r²SCAN gives the (103) surface of Ba3Cu2Sc2O5Te2 in I4/mmm a surface energy of 0.7 J m⁻². r2SCAN+rVV10 gives Ge11Sb in P-4m2 a cell volume per atom of 24 A^3/atom. r2SCAN+rVV10 predicts that Na2ThI4Cl2 in P42/mnm has an E_form of -1.7 eV atom⁻¹. r²SCAN gives Ba2MgSnTe4 in P2/m an E_form of -1.3 eV atom⁻¹. r2SCAN+rVV10 gives a Ca3CdS4(210) slab in Pm-3m a surface energy of 0.8 J m⁻². HSE06+D3 predicts that NaCu2AsS4 in I-42m has a net magnetization of 0.0 μB per atom. r²SCAN gives Zr3Zn3N in Fd-3m a G of 87 GPa and a tensile modulus of 216 GPa. r²SCAN predicts that Mn2Al3Si in C2 (NM calculation) has a G of 95.8 GPa and a tensile modulus of 242 GPa.